DFT results

Calculations on Y2Sc3N5 (space group Immm) with optB88-vdW (remark: doubtful: it includes the strain energy of another functional's geometry) yield an E_f of -2.11 eV per atom. With PBE+rVV10L, we obtain for Sc₄PdPtCd₂Zn₄ (space group Cm, #8) (remark: doubtful: it includes the strain energy of another functional's geometry) an E_f of -0.47 eV per atom. Calculations on SnGe5N8 (space group Pm) with PET-OMat-S+D3(BJ) (machine-learned potential) yield an E_f of -0.11 eV per atom. Calculations on HfZr3O8 (space group P1) with MACE-MPA-0 (machine-learned potential) yield an E_f of -3.56 eV per atom. Calculations on CoNiSi4 (space group P4/nmm) with DFT (PBEsol) yield an E_f of -0.54 eV per atom. Calculations on Ca₄CdO₅ (space group Immm, #71) with MACE-MPA-0 (machine-learned potential) yield an E_f of -2.72 eV per atom. Calculations on YSc₃Cu₄ (space group Im3̄m, #229) with PET-OMAD-S (machine-learned potential) yield an E_f of -0.24 eV per atom. With DFT (PBEsol), we obtain for HfZr₃Se₇S (space group C2, #5) (remark: doubtful: it includes the strain energy of another functional's geometry) an E_f of -1.23 eV per atom. With DFT (PBE), we obtain for Na₂S (sodium sulfide) (space group Fm3̄m, #225) (remark: doubtful: it includes the strain energy of another functional's geometry) an E_f of -1.06 eV per atom. Experimentally, it has a formation enthalpy of -372 kJ/mol, or -1.29 eV/atom (cubic, 298 K). With DFT (LDA), we obtain for cubic germanium telluride (remark: doubtful: it includes the strain energy of another functional's geometry) an E_f of -0.09 eV per atom. When GeTe (R3m) is measured, the formation enthalpy is -32.64 kJ/mol (298 K). Calculations on ordered SnS₀.₅Se₁.₅ (space group P2₁/m, #11) with r²SCAN+D3(BJ) yield an E_f of -0.47 eV per atom. Calculations on MoSeTe (space group R3m) with PBE+D3(BJ) yield an E_f of -0.46 eV per atom. With PBE+D3(BJ), we obtain for a two-dimensional (2D) nanosheet of V₂O₂ClBr (space group Pmm2, #25) (layer count 1) an E_f of -1.72 eV per atom. Calculations on Sn2Si2CGe3 (space group Pm) with PET-OMat-S (machine-learned potential) yield an E_f of 0.24 eV per atom. Calculations on Pb2SnSe2Te (space group I4/mmm) with DFT (LDA) yield an E_f of -0.43 eV per atom. Calculations on LaNiPt₄ (space group Cmmm, #65) with DFT (PBEsol) yield an E_f of -0.65 eV per atom. With DFT (LDA), we obtain for a two-dimensional (2D) nanosheet of Pb₂Sn₂Se₅S an E_f of -0.31 eV per atom. With PBEsol+D3(BJ), we obtain for Mg₆SeTe₅ (space group Cm, #8) (remark: doubtful: it includes the strain energy of another functional's geometry) an E_f of -0.81 eV per atom. With DFT (PBEsol), we obtain for WMoS₃Se (space group Cm, #8) (remark: doubtful: it includes the strain energy of another functional's geometry) an E_f of -0.88 eV per atom. Calculations on PdNi₃Si₄ (space group Pm, #6) with vdW-DF-cx (remark: doubtful: it includes the strain energy of another functional's geometry) yield an E_f of -0.50 eV per atom. Calculations on LuInTa₂O₈ (space group P2, #3) with SevenNet-l3i5 (machine-learned potential) yield an E_f of -2.82 eV per atom. Calculations on HfGe₂SiO₈ (space group Pmmm, #47) with DFT (PBE) (remark: doubtful: it includes the strain energy of another functional's geometry) yield an E_f of -2.13 eV per atom. With DFT (LDA), we obtain for Pd₁₂InPb₃ (space group Im3̄m, #229) an E_f of -0.34 eV per atom. Calculations on Mn₂PtNi (space group Pmmm, #47) with DFT (LDA) (remark: doubtful) yield an E_f of -0.05 eV per atom.